DFT results

crystal  case  theory  remark  result
gas-phase reaction Hf(CH3O)3Cp + HOSiH2OSiH2OH → Hf(OSiH2OSiH2OH)(CH3O)3 + CpH  path: direct proton transfer from the second OH; second reactant: a molecular model of a pair of neighbouring silanols; surface modeled: silica  transition-state theory with Eckart tunneling on r2SCAN-D4//ωB97X-D3(BJ)  not checked against measurements  log10 of the rate constant in cm³ molecule⁻¹ s⁻¹ (100 °C, high-pressure limit) -15.5; log10 of the rate constant in cm³ molecule⁻¹ s⁻¹ (200 °C, high-pressure limit) -16.0; log10 of the rate constant in cm³ molecule⁻¹ s⁻¹ (300 °C, high-pressure limit) -16.3; log10 of the rate constant in cm³ molecule⁻¹ s⁻¹ (400 °C, high-pressure limit) -16.4
metathesis reaction BBr3 + SiH3N(CH3)2 → BBr2N(CH3)2 + SiH3Br in the gas phase  -  transition-state theory with Eckart tunneling on PW6B95-D3(BJ)//ωB97X-D3(BJ)  not checked against measurements; overstated, as the saddle lies below the reactants  log10 of the rate constant in cm³ molecule⁻¹ s⁻¹ (100 °C, high-pressure limit) -11.6; log10 of the rate constant in cm³ molecule⁻¹ s⁻¹ (200 °C, high-pressure limit) -12.5; log10 of the rate constant in cm³ molecule⁻¹ s⁻¹ (300 °C, high-pressure limit) -13.1; log10 of the rate constant in cm³ molecule⁻¹ s⁻¹ (400 °C, high-pressure limit) -13.4
gas-phase protolysis Pt(CH3)2(cod) + N2H4 → Pt(NH2NH)(CH3)(cod) + CH4  cod: 1,5-cyclooctadiene  transition-state theory with Eckart tunneling on PW6B95-D3(BJ)//ωB97X-D3(BJ)  the same calculation in ωB97M-V missed its lab check on rates  log10 of the rate constant in cm³ molecule⁻¹ s⁻¹ (100 °C, high-pressure limit) -35.6; log10 of the rate constant in cm³ molecule⁻¹ s⁻¹ (200 °C, high-pressure limit) -31.5; log10 of the rate constant in cm³ molecule⁻¹ s⁻¹ (300 °C, high-pressure limit) -28.6; log10 of the rate constant in cm³ molecule⁻¹ s⁻¹ (400 °C, high-pressure limit) -26.5
gas-phase formation of Ga(CH3O)(CH3)2 and CH4 from Ga(CH3)3 and CH3OH by protonolysis  -  transition-state theory with Eckart tunneling on PBE0-D3(BJ)//ωB97X-D3(BJ)  the same calculation in ωB97M-V missed its lab check on rates  log10 of the rate constant in cm³ molecule⁻¹ s⁻¹ (100 °C, high-pressure limit) -17.7; log10 of the rate constant in cm³ molecule⁻¹ s⁻¹ (200 °C, high-pressure limit) -17.0; log10 of the rate constant in cm³ molecule⁻¹ s⁻¹ (300 °C, high-pressure limit) -16.4; log10 of the rate constant in cm³ molecule⁻¹ s⁻¹ (400 °C, high-pressure limit) -16.0
gas-phase abstraction from AlH(CH3)2 by CH3 to form AlH(CH2)(CH3) and CH4  -  transition-state theory with Eckart tunneling on ωB97M-V//ωB97X-D3(BJ)  -  log10 of the rate constant in cm³ molecule⁻¹ s⁻¹ (100 °C, high-pressure limit) -18.8; log10 of the rate constant in cm³ molecule⁻¹ s⁻¹ (200 °C, high-pressure limit) -17.7; log10 of the rate constant in cm³ molecule⁻¹ s⁻¹ (300 °C, high-pressure limit) -16.8; log10 of the rate constant in cm³ molecule⁻¹ s⁻¹ (400 °C, high-pressure limit) -16.2
gas-phase formation of MoO(NH2NH)F3 and HF from MoOF4 and N2H4 by protonolysis  -  transition-state theory with Eckart tunneling on PBE0-D3(BJ)//ωB97X-D3(BJ)  the same calculation in ωB97M-V missed its lab check on rates  log10 of the rate constant in cm³ molecule⁻¹ s⁻¹ (100 °C, high-pressure limit) -13.9; log10 of the rate constant in cm³ molecule⁻¹ s⁻¹ (200 °C, high-pressure limit) -14.1; log10 of the rate constant in cm³ molecule⁻¹ s⁻¹ (300 °C, high-pressure limit) -14.1; log10 of the rate constant in cm³ molecule⁻¹ s⁻¹ (400 °C, high-pressure limit) -14.2
the gas-phase ligand exchange HfF4 + Al(C2H5)3 → Hf(C2H5)F3 + Al(C2H5)2F  -  transition-state theory with Eckart tunneling on r2SCAN-D4//ωB97X-D3(BJ)  not checked against measurements; one step's saddle wasn't found in DFT; overstated, as the saddle lies below the reactants; the pair may be trapped as a complex  log10 of the rate constant in cm³ molecule⁻¹ s⁻¹ (100 °C, high-pressure limit) -10.0; log10 of the rate constant in cm³ molecule⁻¹ s⁻¹ (200 °C, high-pressure limit) -10.1; log10 of the rate constant in cm³ molecule⁻¹ s⁻¹ (300 °C, high-pressure limit) -10.6; log10 of the rate constant in cm³ molecule⁻¹ s⁻¹ (400 °C, high-pressure limit) -11.1
the gas-phase ligand exchange Cu(iPr-amd) + AlH(CH3)2 → CuH + Al(iPr-amd)(CH3)2  iPr-amd: N,N'-diisopropylacetamidinate  transition-state theory with Eckart tunneling on PW6B95-D3(BJ)//ωB97X-D3(BJ)  not checked against measurements; in ωB97M-V at 300 °C it's limited by collisions, so only an upper bound; overstated, as the saddle lies below the reactants  log10 of the rate constant in cm³ molecule⁻¹ s⁻¹ (100 °C, high-pressure limit) -9.5; log10 of the rate constant in cm³ molecule⁻¹ s⁻¹ (200 °C, high-pressure limit) -9.4; log10 of the rate constant in cm³ molecule⁻¹ s⁻¹ (300 °C, high-pressure limit) -9.4; log10 of the rate constant in cm³ molecule⁻¹ s⁻¹ (400 °C, high-pressure limit) -9.4
insertion PtCl2(CO)2(g) + SiF2(g) → Pt(SiClF2)Cl(CO)2(g)  -  transition-state theory with Eckart tunneling on CCSD(T)//ωB97X-D3(BJ)  the same calculation in ωB97M-V missed its lab check on rates; a lower saddle may exist; overstated, as the saddle lies below the reactants; may be far slower at low pressure; its basis overbinds saddles with such heavy atoms, so the barrier is probably too low  log10 of the rate constant in cm³ molecule⁻¹ s⁻¹ (100 °C, high-pressure limit) -14.2; log10 of the rate constant in cm³ molecule⁻¹ s⁻¹ (200 °C, high-pressure limit) -14.2; log10 of the rate constant in cm³ molecule⁻¹ s⁻¹ (300 °C, high-pressure limit) -14.2; log10 of the rate constant in cm³ molecule⁻¹ s⁻¹ (400 °C, high-pressure limit) -14.2
gas-phase ligand exchange Rh(C2H4)2Cp + Al(CH3)3 → Rh(C2H4)2(CH3) + Al(CH3)2Cp  -  transition-state theory with Eckart tunneling on PBE0-D3(BJ)//ωB97X-D3(BJ)  not checked against measurements  log10 of the rate constant in cm³ molecule⁻¹ s⁻¹ (100 °C, high-pressure limit) -27.9; log10 of the rate constant in cm³ molecule⁻¹ s⁻¹ (200 °C, high-pressure limit) -25.5; log10 of the rate constant in cm³ molecule⁻¹ s⁻¹ (300 °C, high-pressure limit) -23.8; log10 of the rate constant in cm³ molecule⁻¹ s⁻¹ (400 °C, high-pressure limit) -22.7
the gas-phase silylation BBr3 + SiH4 → BBr2SiH3 + HBr  -  transition-state theory with Eckart tunneling on PBE0-D3(BJ)//ωB97X-D3(BJ)  not checked against measurements  log10 of the rate constant in cm³ molecule⁻¹ s⁻¹ (100 °C, high-pressure limit) -30.7; log10 of the rate constant in cm³ molecule⁻¹ s⁻¹ (200 °C, high-pressure limit) -26.9; log10 of the rate constant in cm³ molecule⁻¹ s⁻¹ (300 °C, high-pressure limit) -24.3; log10 of the rate constant in cm³ molecule⁻¹ s⁻¹ (400 °C, high-pressure limit) -22.5
gas-phase reaction Ru(tmm)(CO)2 + SiH3NHSiH3 → RuH(N(SiH3)2)(tmm)(CO)2  second reactant: a molecular model of an imide bridge; surface modeled: silicon nitride; tmm: trimethylenemethane  transition-state theory with Eckart tunneling on r2SCAN-D4//ωB97X-D3(BJ)  not checked against measurements; in ωB97M-V at 300 °C it's limited by the product's own Gibbs energy, so only an upper bound; the pair has a much lower bound form, so the molecule may stay on the site instead; a species has a lower, rearranged form; needs a change of spin, so may be far slower; a species is a high-lying triplet, not what would really form  log10 of the rate constant in cm³ molecule⁻¹ s⁻¹ (100 °C, singlet path, high-pressure limit) -33.1; log10 of the rate constant in cm³ molecule⁻¹ s⁻¹ (200 °C, singlet path, high-pressure limit) -29.0; log10 of the rate constant in cm³ molecule⁻¹ s⁻¹ (300 °C, singlet path, high-pressure limit) -26.2; log10 of the rate constant in cm³ molecule⁻¹ s⁻¹ (400 °C, singlet path, high-pressure limit) -24.3
gas-phase reaction MoCp2 + Si(NH2)4 → MoH(NHSi(NH2)3)Cp2  second reactant: a molecular model of an amino group; surface modeled: silicon nitride  transition-state theory with Eckart tunneling on PBE0-D3(BJ)//ωB97X-D3(BJ)  not checked against measurements; needs a change of spin, so may be far slower  log10 of the rate constant in cm³ molecule⁻¹ s⁻¹ (100 °C, singlet path, high-pressure limit) -23.0; log10 of the rate constant in cm³ molecule⁻¹ s⁻¹ (200 °C, singlet path, high-pressure limit) -21.5; log10 of the rate constant in cm³ molecule⁻¹ s⁻¹ (300 °C, singlet path, high-pressure limit) -20.5; log10 of the rate constant in cm³ molecule⁻¹ s⁻¹ (400 °C, singlet path, high-pressure limit) -19.8
metathesis reaction SiCl(CH3)3 + BH3 → SiH(CH3)3 + BH2Cl in the gas phase  -  transition-state theory with Eckart tunneling on ωB97M-V//ωB97X-D3(BJ)  not checked against measurements  log10 of the rate constant in cm³ molecule⁻¹ s⁻¹ (100 °C, high-pressure limit) -20.8; log10 of the rate constant in cm³ molecule⁻¹ s⁻¹ (200 °C, high-pressure limit) -19.2; log10 of the rate constant in cm³ molecule⁻¹ s⁻¹ (300 °C, high-pressure limit) -18.2; log10 of the rate constant in cm³ molecule⁻¹ s⁻¹ (400 °C, high-pressure limit) -17.4
gas-phase addition Ta((CH3)3CN)(N(CH3)2)3 + BH3 → TaH(BH2NC(CH3)3)(N(CH3)2)3  -  transition-state theory with Eckart tunneling on PW6B95-D3(BJ)//ωB97X-D3(BJ)  not checked against measurements; in ωB97M-V at 300 °C it's limited by collisions, so only an upper bound; part of the path wasn't followed, so the barrier may be higher; overstated, as the saddle lies below the reactants; may be far slower at low pressure; the pair may be trapped as a complex  log10 of the rate constant in cm³ molecule⁻¹ s⁻¹ (100 °C, high-pressure limit) -9.2; log10 of the rate constant in cm³ molecule⁻¹ s⁻¹ (200 °C, high-pressure limit) -9.2; log10 of the rate constant in cm³ molecule⁻¹ s⁻¹ (300 °C, high-pressure limit) -9.1; log10 of the rate constant in cm³ molecule⁻¹ s⁻¹ (400 °C, high-pressure limit) -9.1
gas-phase reaction HfI4 + Si(NH2)4 → Hf(NH2)I3 + SiI(NH2)3  second reactant: a molecular model of an amino group; surface modeled: silicon nitride  transition-state theory with Eckart tunneling on ωB97M-V//ωB97X-D3(BJ)  not checked against measurements; the pair has a much lower bound form, so the molecule may stay on the site instead; another of the model's groups binds in the highest saddle, which may lie too low; overstated, as the saddle lies below the reactants; the pair may be trapped as a complex  log10 of the rate constant in cm³ molecule⁻¹ s⁻¹ (100 °C, high-pressure limit) -10.7; log10 of the rate constant in cm³ molecule⁻¹ s⁻¹ (200 °C, high-pressure limit) -10.3; log10 of the rate constant in cm³ molecule⁻¹ s⁻¹ (300 °C, high-pressure limit) -11.1; log10 of the rate constant in cm³ molecule⁻¹ s⁻¹ (400 °C, high-pressure limit) -11.8
Al(CH3)2Cl + Si2H6 → Al(SiH3)(CH3)2 + SiH3Cl (silylation, gas phase)  -  transition-state theory with Eckart tunneling on r2SCAN-D4//ωB97X-D3(BJ)  not checked against measurements  log10 of the rate constant in cm³ molecule⁻¹ s⁻¹ (100 °C, high-pressure limit) -33.4; log10 of the rate constant in cm³ molecule⁻¹ s⁻¹ (200 °C, high-pressure limit) -29.4; log10 of the rate constant in cm³ molecule⁻¹ s⁻¹ (300 °C, high-pressure limit) -26.7; log10 of the rate constant in cm³ molecule⁻¹ s⁻¹ (400 °C, high-pressure limit) -24.8
insertion SiCl(CH3)3(g) + SiH2(g) → CH3SiH2SiCl(CH3)CH3(g)  -  transition-state theory with Eckart tunneling on PW6B95-D3(BJ)//ωB97X-D3(BJ)  the same calculation in ωB97M-V missed its lab check on rates; may be far slower at low pressure  log10 of the rate constant in cm³ molecule⁻¹ s⁻¹ (100 °C, high-pressure limit) -17.0; log10 of the rate constant in cm³ molecule⁻¹ s⁻¹ (200 °C, high-pressure limit) -16.4; log10 of the rate constant in cm³ molecule⁻¹ s⁻¹ (300 °C, high-pressure limit) -16.0; log10 of the rate constant in cm³ molecule⁻¹ s⁻¹ (400 °C, high-pressure limit) -15.7
gas-phase oxygen transfer Pt(CH3)2(cod) + N2O → PtO(CH3)2(cod) + N2  cod: 1,5-cyclooctadiene  transition-state theory with Eckart tunneling on r2SCAN-D4//ωB97X-D3(BJ)  the same calculation in ωB97M-V missed its lab check on rates  log10 of the rate constant in cm³ molecule⁻¹ s⁻¹ (100 °C, high-pressure limit) -38.6; log10 of the rate constant in cm³ molecule⁻¹ s⁻¹ (200 °C, high-pressure limit) -33.1; log10 of the rate constant in cm³ molecule⁻¹ s⁻¹ (300 °C, high-pressure limit) -29.5; log10 of the rate constant in cm³ molecule⁻¹ s⁻¹ (400 °C, high-pressure limit) -27.0
protonolysis reaction NbF5 + CH3CH(CH3)OH → Nb(CH3CH(CH3)O)F4 + HF in the gas phase  -  transition-state theory with Eckart tunneling on ωB97M-V//ωB97X-D3(BJ)  this method missed its lab check on rates; overstated, as the saddle lies below the reactants  log10 of the rate constant in cm³ molecule⁻¹ s⁻¹ (100 °C, high-pressure limit) -14.1; log10 of the rate constant in cm³ molecule⁻¹ s⁻¹ (200 °C, high-pressure limit) -14.3; log10 of the rate constant in cm³ molecule⁻¹ s⁻¹ (300 °C, high-pressure limit) -14.4; log10 of the rate constant in cm³ molecule⁻¹ s⁻¹ (400 °C, high-pressure limit) -14.5
gas-phase abstraction Ir(EtCp)(cod) + CH3 → Ir(cyclo[C(CH2CH2)CHCHCHCH])(cod) + CH4  cod: 1,5-cyclooctadiene  transition-state theory with Eckart tunneling on PW6B95-D3(BJ)//ωB97X-D3(BJ)  not checked against measurements  log10 of the rate constant in cm³ molecule⁻¹ s⁻¹ (100 °C, high-pressure limit) -19.0; log10 of the rate constant in cm³ molecule⁻¹ s⁻¹ (200 °C, high-pressure limit) -18.0; log10 of the rate constant in cm³ molecule⁻¹ s⁻¹ (300 °C, high-pressure limit) -17.3; log10 of the rate constant in cm³ molecule⁻¹ s⁻¹ (400 °C, high-pressure limit) -16.7
gas-phase reaction MoO2Br2 + Si(OH)(NH2)3 → MoO2(OSi(NH2)3)Br + HBr  second reactant: a molecular model of a silanol on nitride; surface modeled: silicon nitride  transition-state theory with Eckart tunneling on PBE0-D3(BJ)//ωB97X-D3(BJ)  not checked against measurements; another of the model's groups binds in the highest saddle, which may lie too low  log10 of the rate constant in cm³ molecule⁻¹ s⁻¹ (100 °C, high-pressure limit) -15.5; log10 of the rate constant in cm³ molecule⁻¹ s⁻¹ (200 °C, high-pressure limit) -15.8; log10 of the rate constant in cm³ molecule⁻¹ s⁻¹ (300 °C, high-pressure limit) -16.0; log10 of the rate constant in cm³ molecule⁻¹ s⁻¹ (400 °C, high-pressure limit) -16.2
the gas-phase oxidative addition Ir(acac) + NH3 → IrH(acac)(NH2)  acac: acetylacetonate  transition-state theory with Eckart tunneling on r2SCAN-D4//ωB97X-D3(BJ)  the same calculation in ωB97M-V missed its lab check on rates; in ωB97M-V at 300 °C it's limited by collisions, so only an upper bound; overstated, as the saddle lies below the reactants; may be far slower at low pressure  log10 of the rate constant in cm³ molecule⁻¹ s⁻¹ (100 °C, high-pressure limit) -9.3; log10 of the rate constant in cm³ molecule⁻¹ s⁻¹ (200 °C, high-pressure limit) -9.2; log10 of the rate constant in cm³ molecule⁻¹ s⁻¹ (300 °C, high-pressure limit) -9.2; log10 of the rate constant in cm³ molecule⁻¹ s⁻¹ (400 °C, high-pressure limit) -9.1
gas-phase reaction of Rh(CH2CHCH2)(CO) with H2O giving the oxidative-addition product RhH(CH2CHCH2)(OH)(CO)  -  transition-state theory with Eckart tunneling on CCSD(T)//ωB97X-D3(BJ)  the same calculation in ωB97M-V missed its lab check on rates; may be far slower at low pressure; its basis overbinds saddles with such heavy atoms, so the barrier is probably too low  log10 of the rate constant in cm³ molecule⁻¹ s⁻¹ (100 °C, high-pressure limit) -20.0; log10 of the rate constant in cm³ molecule⁻¹ s⁻¹ (200 °C, high-pressure limit) -18.7; log10 of the rate constant in cm³ molecule⁻¹ s⁻¹ (300 °C, high-pressure limit) -17.8; log10 of the rate constant in cm³ molecule⁻¹ s⁻¹ (400 °C, high-pressure limit) -17.1